Calculated properties

BaSr₂F (Fd-3m)
functional: r2SCAN+rVV10
modulus of rigidity (G): 11.5 GPa
tensile modulus: 28.9 GPa
Poisson's ratio ν: 0.26
density: 3.02 g/cm^3
bulk modulus of elasticity: 19.8 GPa
elastic anisotropy index Aᵁ: 0.00

Na₂CaCdF₆ (P2₁/c)
functional: r2SCAN shifted to the HSE06 gap
direct absorption onset at α = 1 μm⁻¹: 7.54 eV
calculated E_onset − E_g: 0.57 eV
direct absorption onset at α = 10 μm⁻¹: 8.03 eV
direct optical absorption coefficient α at λ = 589 nm: 0.00 per μm
ideal PCE at 0.5 μm absorber thickness (direct transitions only): 0.0 %

C₁₄H₉Cl₃N₂OS (P-1)
functional: r2SCAN+rVV10
cell volume per atom: 12.2 Å³/atom

LiYAuGa (F-43m)
functional: r2SCAN+SOC
spin-orbit-induced spin splitting in the valence band: 41 meV
conduction-band spin splitting: 0.00 meV
conduction band spin splitting parameter α_c: 0.05 eV Å